TaNb2C3 (space group Immm)
functional: PBEsol
ΔE_f: -0.70 eV atom⁻¹

Ge2SbAlS5 (space group P3m1)
functional: MACE-MPA-0 (machine-learned potential)
remark: doubtful: it includes the strain energy of another functional's geometry
ΔE_f: -0.39 eV atom⁻¹

In4SeS3 (space group Pm)
functional: PBEsol
ΔE_f: -0.51 eV atom⁻¹

AlNO4 (space group P3_221)
functional: PW91
remark: doubtful: it includes the strain energy of another functional's geometry
ΔE_f: -0.96 eV atom⁻¹

Ni2AuInSb (space group P3m1)
functional: MACE-MPA-0 (machine-learned potential)
ΔE_f: -0.17 eV atom⁻¹

FeCo6Pt7 (space group P4/mmm)
functional: PBE
ΔE_f: -0.10 eV atom⁻¹

Mo2S3Se (space group P-3m1)
functional: r²SCAN+D3(BJ)
ΔE_f: -0.97 eV atom⁻¹

Ge7Sn3 (space group Imm2)
functional: PBE
remark: doubtful: it includes the strain energy of another functional's geometry
ΔE_f: 0.04 eV atom⁻¹